Computed values

According to PBE, orthorhombic CdHgZnTe3(010) (space group Imm2, #44) (9.2 Å slab) has a surface formation energy of 0.2 J m⁻².